First-principles data

Sb at the Se position (next to 2 Cd, 1 Hg and 1 Zn) in orthorhombic cadmium mercury zinc selenide (Cd3Hg3Zn2Se8) [Cmm2] (1 out of 16) was studied in HSE06 hybrid DFT (remark: doubtful: it includes the strain energy of another functional's geometry), where its energy of substitution equals 2.29 eV. Within DFT (PBEsol), the (110) surface of Sc2HfGa [P4/mmm] (9.0 Å film) is found to have a work function of 3.73 eV. Within PET-OMAD-S (machine-learned potential), monoclinic Al4As2GaInSb4 [Cm] is found to have a VRH shear modulus G of 28.36 GPa, a Hill-averaged Young's modulus of 72.20 GPa, a maximum phonon frequency at Γ (simulation cell) of 339.6 cm⁻¹, a ΔE_mix vs. Cm InGaAl4Sb6 and Cm InGaAl4As6 of 24.03 meV atom⁻¹, a Hill-averaged Poisson ratio of 0.273 and an estimated Vickers hardness (empirical correlation) of 4.283 GPa. Co at the Ni position in triclinic AsBiNiO5 [P-1] (1 out of 4) was studied in DFT (PBEsol), where its cell spin magnetic moment equals 9 Bohr magnetons and its largest local magnetic moment (spin contribution) equals 2.529 Bohr magnetons. Within MVS, Hf substituting for Zr in Zr2AgSe4 [I41/amd] (1 in 8) is found to have a N(E) within ~0.4 eV of EF of 0.432 states/eV per atom. A neutral Be vacancy (site 1 of 2) in Be2Cd2Zn3S7 [Cm] (42-atom cell, from the pure elements) was studied in DFT (PBEsol) (remark: doubtful), where its E_form equals 4.32 eV. hexagonal zirconium telluride (ZrTe2) [P63mc] was studied in HSE06+D3(BJ), where its calculated electronic band gap equals 0.00 eV. trigonal intermetallic CoAuIn3 [P3m1] was studied in r2SCAN meta-GGA, where its N(E) within ~0.2 eV of EF equals 0.306 states/eV per atom.